the gas-phase reaction Al(CH2CHCH2)(N(CH3)2)2 → AlH(CH2CHCH2)(N(CH3)2) + CH3NCH2 was studied in optB88-vdW//PBE0-D3(BJ) (remark: not checked against measurements), where its reaction enthalpy at 298 K equals 154.5 kJ/mol.

Within r2SCAN with HSE06 band edges, a zinc-on-niobium substitution in ferroelectric lithium niobate (with the pure elements as reservoirs) (remark: not checked against measurements) is found to have a formation energy with Fermi level in mid gap of 7.78 eV and a most stable charge with Fermi level in mid gap of -3 e.

the gas-phase dissociation SnOF → SnO + F was studied in ωB97M-V//ωB97X-D3(BJ) (remark: not checked against measurements), where its bond dissociation energy at 0 K equals 3.12 eV.

orthorhombic W₂NiB₂ (Immm) (r2SCAN structure, axes a < b < c) was studied in r2SCAN + Boltzmann transport with a constant mean free path (remark: not checked against measurements), where its transverse orbital magnetoresistance Δρ/ρ (averaged over three axes, with field times mean free path at 100 T nm) equals 3.3 %, its transverse orbital magnetoresistance Δρ/ρ (averaged over three axes, with field times mean free path at 1000 T nm) equals 79 %, its longitudinal orbital magnetoresistance Δρ/ρ (averaged over three axes, with field times mean free path at 100 T nm) equals 1.5 % and its longitudinal orbital magnetoresistance Δρ/ρ (averaged over three axes, with field times mean free path at 1000 T nm) equals 28 %.

Within HSE, polar orthorhombic (Pca21) ZrO2 with Ge on 6.25% of the cation sites, with the dopants filling adjacent cation planes in turn, normal to the polar phase's c axis (stress-free, Zr30Ge2O64 cell, single domain, axis 1 the long one and 3 along the polarization as counted from fluorite) (remark: not checked against measurements) is found to have a piezoelectric constant d33,f of a clamped film (along c) of -3.85 pm/V.

Within B3LYP-D4/C-PCM with no outer waters, aqueous [MoO(O2)2(OH)]⁻ (roughly pentagonal pyramidal, singlet, ligand bound by 4 O; ligand, in any protonation state: peroxide) is found to have a shortest bond length from Mo to the ligand's O of 1.944 Å, a longest bond length from Mo to the ligand's O of 1.951 Å, a bond length from Mo to oxo of 1.684 Å and a bond length from Mo to hydroxide of 1.957 Å.

Hydrogen at an interstitial site adjacent to hydrogen at an interstitial site in monoclinic hafnia (P2₁/c) (charge +1, spin 1/2, about C1 symmetry, nucleus: Hf with 7 O at 2.03 to 2.28 Å, 3.55 Å from the atom with the most spin) was studied in r2SCAN on HSE06 geometries (remark: hardly checked against measurements for such a metal; this charge is never the stable one; the orbital term is left out, and may be large; the isotropic part lacks core polarization), where its isotropic ¹⁷⁷Hf hyperfine coupling a equals 8.97 MHz and its axial ¹⁷⁷Hf hyperfine coupling b (A∥ = a + 2b) equals -0.38 MHz.

AlCl₃ on chlorinated r-TiO₂(110) with terminal and bridging Cl densities of 2.6 and 2.6 nm⁻² (coverage 0.87 per nm², intact) was studied in ωB97M-V//r2SCAN+rVV10 (remark: not checked against measurements; depends on the slab's thickness), where its adsorption energy (against half a free Al2Cl6 molecule) equals -1.09 eV.